DFT results

compound, case, theory, remark, result
"amorphous multicomponent oxide with In, Ga and Zn cations in a mole ratio of 5:1:3", "In atom (bonded to 6 O; 2.64 Å from the defect) at interstitial H (charge +1; as a hydroxyl; nearest metals Zn at 2.4 Å, In at 2.6 Å, Ga at 2.6 Å, In at 2.8 Å and In at 3.1 Å)", HSE06 on r²SCAN geometries, "such values missed their lab check, which had only other elements; a learned potential made the glass", ¹¹⁵In quadrupolar coupling constant C_Q 182 MHz
a-InGaZnO₄ cooled at a rate of 270 × 10¹² K/s, "In atom (bonded to 6 O; 3.04 Å from the defect) at interstitial H (charge -1; as a hydroxyl; nearest metals Ga at 2.3 Å, Ga at 2.6 Å, In at 2.9 Å, Ga at 2.9 Å and Zn at 3.0 Å)", LAK on r²SCAN geometries, "such values missed their lab check, which had only other elements; a learned potential made the glass; metals trap two of the electrons, and in HSE06 such forms are almost never as stable as charge +1; includes a lasting rearrangement of the glass", ¹¹⁵In quadrupolar coupling constant C_Q 167 MHz
amorphous In-Ga-Zn oxide (In:Ga:Zn = 2:1:3), "In atom (bonded to 6 O; 2.73 Å from the defect) at interstitial H (charge -1; as a hydroxyl; nearest metals Zn at 2.4 Å, Zn at 2.6 Å, In at 2.7 Å, In at 2.7 Å and Zn at 2.8 Å)", LAK on r²SCAN geometries, "such values missed their lab check, which had only other elements; a learned potential made the glass; it may ionize in a larger cell; metals trap two of the electrons, and in HSE06 such forms are almost never as stable as charge +1; includes a lasting rearrangement of the glass", ¹¹⁵In quadrupolar coupling constant C_Q -300 MHz
"amorphous multicomponent oxide with In, Ga and Zn cations in a mole ratio of 10:1:1", "In atom (bonded to 5 O at 2.07 to 2.20 Å), pristine, quenched model 2", HSE06 on r²SCAN geometries, "such values missed their lab check, which had only other elements; a learned potential made the glass", ¹¹⁵In quadrupolar coupling constant C_Q -168 MHz
amorphous In-Zn-O with In:Zn = 1:1, "In atom (with a share of the trapped electrons; neighbours O at 2.09, 2.15, 2.38 and 2.54 Å; nearest metal Zn at 2.61 Å; 3.06 Å from the defect) at interstitial H (charge -1; as a hydroxyl; nearest metals In at 2.7 Å, In at 2.7 Å, In at 2.9 Å, In at 3.1 Å and Zn at 3.1 Å)", HSE06 on r²SCAN geometries, "such values missed their lab check, which had only other elements; a learned potential made the glass; it may ionize in a larger cell; metals trap two of the electrons, and in HSE06 such forms are almost never as stable as charge +1; includes a lasting rearrangement of the glass", ¹¹⁵In quadrupolar coupling constant C_Q -412 MHz; EFG asymmetry parameter η 0.85
"amorphous multicomponent oxide with In, Ga and Zn cations in a mole ratio of 1:1:2", "In atom (bonded to 4 O and 1 H; to 5 O without the defect; 2.21 Å from the defect) at an O vacancy holding one H (charge +1; as H on metal; the missing O was bonded to 1 In, 1 Ga and 2 Zn; nearest metals Zn at 2.0 Å, Zn at 2.0 Å, In at 2.2 Å, Ga at 2.5 Å and Zn at 3.4 Å)", HSE06 on r²SCAN geometries, "such values missed their lab check, which had only other elements; a learned potential made the glass", ¹¹⁵In quadrupolar coupling constant C_Q 240 MHz
amorphous In-Ga-O with In:Ga = 1:2, "In atom (bonded to 5 O; 2.98 Å from the defect) at interstitial H (charge -1; as a hydroxyl; nearest metals In at 2.4 Å, In at 2.7 Å, In at 2.7 Å, In at 2.8 Å and In at 3.0 Å)", r2SCAN meta-GGA, "such values missed their lab check, which had only other elements; a learned potential made the glass; it may ionize in a larger cell; metals trap two of the electrons, and in HSE06 such forms are almost never as stable as charge +1; includes a lasting rearrangement of the glass", ¹¹⁵In quadrupolar coupling constant C_Q -158 MHz; EFG asymmetry parameter η 0.74
"amorphous multicomponent oxide with In, Ga and Zn cations in a mole ratio of 1:3:2", "In atom (bonded to 6 O at 2.10 to 2.30 Å), pristine, quenched model 5", r2SCAN meta-GGA, "such values missed their lab check, which had only other elements; a learned potential made the glass", ¹¹⁵In quadrupolar coupling constant C_Q -147 MHz; EFG asymmetry parameter η 0.41